When IrCoF6 (P3) is calculated with DFT-PBEsol (remark: doubtful), the net magnetic moment is 0.3 μB per atom.